Simulation summary

Calculations on NpNa2K2O4 [C2/m] with r2SCAN+U yield a saturation magnetization of 0.22 T.
With r2SCAN+U+rVV10, we obtain for MoAg3I2Br6 [C2/m] a saturation magnetization of 0.051 T and a P(EF) of 11 %.
With r2SCAN meta-GGA, we obtain for PuAc2O6 [Pnnm] a saturation magnetization of 0.13 T.
With r2SCAN meta-GGA, we obtain for TiPuAgS4 [Imma] a saturation magnetization of 0.37 T and a P(EF) of 96 %.
With r2SCAN+rVV10, we obtain for NaB2F8 [C2/m] a saturation magnetization of 0.088 T.
With r2SCAN+U+rVV10, we obtain for CoAg2F5 [Pbam] a saturation magnetization of 0.48 T and a P(EF) of -100 %.
Calculations on AlInLa6 [P4/mmm] with r2SCAN meta-GGA yield a saturation magnetization of 0.050 T and a P(EF) of 14 %.
With r2SCAN+U, we obtain for MnF4 [I41md] a saturation magnetization of 0.61 T.
Calculations on Y10RuCd3 [P63/mmc] with r2SCAN meta-GGA yield a saturation magnetization of 0.047 T and a P(EF) of -17 %.
Calculations on Pt2YO6 [P-31m] with r2SCAN meta-GGA yield a saturation magnetization of 0.10 T and a P(EF) of -89 %.
Calculations on GaInHfSc [P4mm] with r2SCAN meta-GGA yield a saturation magnetization of 0.088 T and a P(EF) of 27 %.
With r2SCAN+rVV10, we obtain for Np2Rb2S5 [Cmce] a saturation magnetization of 0.30 T and a P(EF) of 100 %.
With r2SCAN meta-GGA, we obtain for Ca2O2F5 [Cmmm] a saturation magnetization of 0.084 T.
With r2SCAN+U, we obtain for Cs3Rb3ZnCoO5 [Cm] a saturation magnetization of 0.11 T.
Calculations on V3CrCo12 [P4/mmm] with r2SCAN meta-GGA yield a saturation magnetization of 0.43 T and a P(EF) of -93 %.
With r2SCAN meta-GGA, we obtain for Rb2K3TeO6 [C2/m] a saturation magnetization of 0.052 T and a P(EF) of -100 %.
With r2SCAN+U, we obtain for MnCrO4 [P2/c] a saturation magnetization of 1.05 T and a P(EF) of 100 %. As measured, Mn0.5Cr0.5O2 (alloy, orthorhombically distorted rutile, CaCl2 type, Pnnm) has a saturation moment per atom of 0.107 μB.
Calculations on CoPd2Se4 [C2/m] with r2SCAN meta-GGA yield a saturation magnetization of 0.079 T and a P(EF) of 10 %.
Calculations on MnSr2O3Br [P4/nmm] with r2SCAN+U+rVV10 yield a saturation magnetization of 0.40 T and a P(EF) of 100 %.
Calculations on Ni8Mn [I4/mmm] with r2SCAN meta-GGA yield a saturation magnetization of 1.10 T and a P(EF) of -61 %.
Calculations on PtCo [Cmcm] with r2SCAN meta-GGA yield a saturation magnetization of 1.10 T and a P(EF) of -58 %. Measurements on PtCo (L1_0, P4/mmm) find a saturation magnetisation of 1.01 T.
Calculations on RuSnMnO6 [P42nm] with r2SCAN+U yield a saturation magnetization of 0.12 T.
With r2SCAN+rVV10, we obtain for AlZnSr2 [R3m] a saturation magnetization of 0.014 T and a P(EF) of 3 %.
With r2SCAN meta-GGA, we obtain for Mg3MnCo8 [R3m] a saturation magnetization of 1.29 T and a P(EF) of -58 %.
With r2SCAN+U, we obtain for Cd2Cr2O7 [P-1] a saturation magnetization of 0.17 T.
With r2SCAN meta-GGA, we obtain for In4MgCuS8 [R3m] a saturation magnetization of 0.039 T and a P(EF) of -92 %.
Calculations on PuKSe2 [R-3m] with r2SCAN+rVV10 yield a saturation magnetization of 0.48 T.
With r2SCAN+rVV10, we obtain for NpPbNa2Cl8 [P2/m] a saturation magnetization of 0.10 T.
Calculations on IrNi2TlO6 [R3] with r2SCAN+U yield a saturation magnetization of 0.21 T and a P(EF) of 100 %.
With r2SCAN meta-GGA, we obtain for AlIrLa4 [F-43m] a saturation magnetization of 0.029 T and a P(EF) of 32 %.
With r2SCAN meta-GGA, we obtain for Cr2CoSe4 [Fd-3m] a saturation magnetization of 0.25 T.
Calculations on Pu3NpRb3S8 [R-3m] with r2SCAN+rVV10 yield a saturation magnetization of 0.47 T.